With DFT (r2SCAN), we obtain for ordered Zn0.375Hg0.625Se0.5Te0.5 [P3m1] (Cm-ordered, unlike-pair fraction 50%) a calculated band gap of 0.0 eV.
Calculations on Co2Ag3Ir3 [Amm2] with MACE-MPA-0 (machine-learned potential) yield a V/N of 15 Å³/atom.
Calculations on MnPt9Au2 [P4/mmm] with PET-OMat-S (machine-learned potential) yield a V/N of 16 Å³/atom.
Calculations on Mg3WPd12 [P4/mmm] (pressure: 12 GPa) with DFT (r2SCAN) yield a dilatation ΔV/V of -6.133 %.